{"compound": "MoTe2", "space_group": "C2/m", "method": "r²SCAN+rVV10", "minimum Mo–Te interatomic distance [Å]": 2.69}
{"compound": "ZnOs2O6", "space_group": "P42/mnm", "method": "DFT (r2SCAN)", "minimum Os–O interatomic distance [Å]": 1.93, "minimum Zn–O interatomic distance [Å]": 2.07}
{"compound": "LiAc₂NbO₆", "space_group": "P2₁/c", "method": "DFT (r2SCAN)", "minimum Nb–O interatomic distance [Å]": 1.99, "minimum Li–O interatomic distance [Å]": 2.15, "minimum Ac–O interatomic distance [Å]": 2.51}
{"compound": "IrBrCl₃", "space_group": "Cc", "method": "r²SCAN+rVV10", "minimum Ir–Cl interatomic distance [Å]": 2.27, "minimum Ir–Br interatomic distance [Å]": 2.39}
{"compound": "SrSn₃S₄", "space_group": "Pm", "method": "r²SCAN+rVV10", "minimum Sn–S interatomic distance [Å]": 2.47, "minimum Sr–S interatomic distance [Å]": 2.99}
{"compound": "Gd₃Au₇Sn₃", "space_group": "P6₃/m", "method": "DFT (r2SCAN)", "minimum Au–Sn interatomic distance [Å]": 2.77, "minimum Gd–Au interatomic distance [Å]": 2.98}
{"compound": "Zr₄ZnSnC₂", "space_group": "P-6m2", "method": "DFT (r2SCAN)", "minimum Zr–C interatomic distance [Å]": 2.31, "minimum Zr–Zn interatomic distance [Å]": 2.99, "minimum Zr–Sn interatomic distance [Å]": 3.11}
{"compound": "ZrCuIn", "space_group": "Cmcm", "method": "DFT (r2SCAN)", "minimum Zr–Cu interatomic distance [Å]": 2.73, "minimum Cu–In interatomic distance [Å]": 2.77}